Calculated properties

## cubic Mg$_{3}$Si$_{6}$P$_{8}$ (P4$_{3}$32, No. 212)
r²SCAN results
second-order elastic constant C$_{11}$: 90.8 GPa
second-order elastic constant C$_{12}$: 39.2 GPa
second-order elastic constant C$_{44}$: 41.3 GPa

## orthorhombic Ag$_{3}$GaAl (Cmcm, No. 63)
r²SCAN results
worst-axis ρ$_{0λ}$: 18.2 ×10⁻¹⁶ Ω m²

## tetragonal RhIn$_{4}$ (P4/mmm, No. 123)
r²SCAN results
V/N: 24.2 Å^3/atom

## tetragonal ScTi$_{4}$Zn$_{5}$ (P4/mmm, No. 123)
r²SCAN results
occupation n_3d per Sc atom: 2.2
centre of gravity of the occupied Sc 3d states with respect to the Fermi energy: -1.65 eV
occupation n_3d per Ti atom: 3.2
centre of gravity of the occupied Ti 3d states with respect to the Fermi energy: -1.57 eV
occupation n_3d per Zn atom: 9.9
centre of gravity of the occupied Zn 3d states with respect to the Fermi energy: -7.40 eV

## orthorhombic yttrium oxide fluoride (Fddd, No. 70)
r2SCAN shifted to the HSE06 gap results
photon energy at which the direct absorption coefficient reaches 1 μm⁻¹: 6.86 eV
calculated absorption onset energy minus bandgap: 0.20 eV
photon energy at which the direct absorption coefficient reaches 10 μm⁻¹: 7.65 eV
direct absorption coefficient at 589 nm: 0.00 per μm
photovoltaic efficiency limit of a 0.5 μm film from direct optical transitions: 0.0 %

## CsPbAcSe3 (P21/m)
r2SCAN+rVV10 results
average Bader charge of Cs: 0.81 e
average Bader charge of Pb: 0.68 e
average Bader charge of Ac: 1.99 e
average Bader charge of Se: -1.16 e

## orthorhombic NaCuZrS$_{3}$ (Cmcm, No. 63)
r²SCAN results
average volume of sodium atoms by Bader partitioning: 9.8 Å3
average volume of copper atoms by Bader partitioning: 12.4 Å3
average volume of zirconium atoms by Bader partitioning: 12.4 Å3
average volume of sulfur atoms by Bader partitioning: 27.6 Å3

## monoclinic ScPt$_{2}$Zn$_{2}$ (P2$_{1}$/m, No. 11)
r²SCAN results
formation enthalpy: -0.83 eV/atom

## tetragonal Ba$_{2}$CuGa$_{3}$Al$_{4}$ (P-4m2, No. 115)
r²SCAN results
average interband dielectric loss factor ε″ over the 800–2500 nm band: 30

## orthorhombic LaZnIn$_{2}$ (Cmcm, No. 63)
r²SCAN results
unscreened Drude plasma energy: 2.46 eV
lowest principal unscreened plasma frequency: 2.17 eV
lowest plasmon energy ħω_pl: 11.90 eV
total solar absorptance of an opaque surface: 39 %
luminous transmittance of a 10 nm thick film: 16 %
spectral width of the indefinite-permittivity range: 0.00 eV

## orthorhombic Cr$_{2}$FeC (Pnma, No. 62)
r²SCAN results
average volume of chromium atoms by Bader partitioning: 9.9 Å3
average volume of iron atoms by Bader partitioning: 11.1 Å3
average volume of carbon atoms by Bader partitioning: 9.5 Å3

## orthorhombic LiLa$_{2}$ThS$_{5}$ (Cmc2$_{1}$, No. 36)
r²SCAN results
density of states at the Fermi level with spin-orbit coupling: 0.19 per eV per atom

## orthorhombic Sr$_{2}$HfSe$_{4}$ (Pbam, No. 55)
r2SCAN+rVV10 results
G: 27.4 GPa
Young's modulus E: 69.7 GPa
Poisson's ratio (μ): 0.27
mass density: 5.70 g/cc
K: 50.6 GPa
universal anisotropy index (5G_V/G$_{R}$ + K$_{V}$/K$_{R}$ − 6): 0.36

## trigonal BiRu$_{2}$O$_{6}$ (P-31m, No. 162)
r²SCAN results
Pugh's ratio B/G: 2.30
longitudinal elastic wave velocity (v$_{l}$): 5.61 km s⁻¹
transverse wave speed c$_{T}$: 2.94 km s⁻¹
mean acoustic wave velocity: 3.29 km s⁻¹
T$_{D}$: 419 K
minimum lattice thermal conductivity: 1.2 W/mK

## cubic Ti$_{4}$Rh$_{7}$Ge$_{6}$ (Im-3m, No. 229)
r²SCAN results
modulus of the germanium nuclear quadrupole coupling e²Qq/h: 4.54 MHz
highest-frequency Ge NQR line: 0.757 MHz

## monoclinic Ba$_{2}$Sr(BO$_{3}$)$_{2}$ (C2/m, No. 12)
r2SCAN shifted to the HSE06 gap results
photon energy at which the direct absorption coefficient reaches 1 μm⁻¹: 6.26 eV
calculated absorption onset energy minus bandgap: 0.93 eV
photon energy at which the direct absorption coefficient reaches 10 μm⁻¹: 7.05 eV
direct absorption coefficient at 589 nm: 0.00 per μm
photovoltaic efficiency limit of a 0.5 μm film from direct optical transitions: 0.0 %

## Ca₂InBiAs (P2₁/m)
r2SCAN+rVV10 results
absorptive part of the interband relative permittivity at 0.5 eV: 25
absorptive part of the interband relative permittivity at 0.75 eV: 27
absorptive part of the interband relative permittivity at 1 eV: 15
absorptive part of the interband relative permittivity at 1.25 eV: 13
absorptive part of the interband relative permittivity at 1.5 eV: 9.5
absorptive part of the interband relative permittivity at 2 eV: 7.6

## C18H14BrN3O2S (P-1)
r2SCAN+rVV10 results
modulus of the bromine nuclear quadrupole coupling e²Qq/h: 536 MHz
highest-frequency Br NQR line: 268 MHz

## Mg8Cu (I4/mmm)
r²SCAN results
spectral width of the indefinite-permittivity range: 0.00 eV
average interband dielectric loss factor ε″ over the 800–2500 nm band: 62

## triclinic C$_{12}$H$_{18}$N$_{8}$O$_{6}$ (P-1, No. 2)
r2SCAN+rVV10 shifted to the HSE06 gap results
static index of refraction (electronic only): 1.74
electronic dielectric constant: 3.02
n(589 nm): 1.78
birefringence in the long-wavelength limit: 0.406
birefringence (λ = 589 nm): 0.449
Abbe number V$_{d}$: 24

## cubic BaPtGa (P2$_{1}$3, No. 198)
r²SCAN results
average volume of barium atoms by Bader partitioning: 28.4 Å3
average volume of platinum atoms by Bader partitioning: 31.9 Å3
average volume of gallium atoms by Bader partitioning: 20.9 Å3

## triclinic C$_{12}$H$_{18}$Cl$_{4}$N$_{2}$ (P-1, No. 2)
r2SCAN+rVV10 results
m$_{e}$*: 12.00 m_e

## cubic FeIrAl$_{2}$ (Fm-3m, No. 225)
r²SCAN results
occupation n_3d per Fe atom: 7.1
centre of gravity of the occupied Fe 3d states with respect to the Fermi energy: -1.26 eV
occupation n_5d per Ir atom: 8.2
centre of gravity of the occupied Ir 5d states with respect to the Fermi energy: -3.37 eV
occupation n_3p per Al atom: 2.2
centre of gravity of the occupied Al 3p states with respect to the Fermi energy: -4.35 eV

## monoclinic Rb$_{2}$Ac$_{2}$ZrS$_{6}$ (C2/m, No. 12)
r2SCAN+rVV10 results
V/N: 32.1 Å^3/atom